DFT results

rev-vdW-DF2 run on HfZrPtS₃Se₃ (Cm) finished: formation energy = -1.12 eV/atom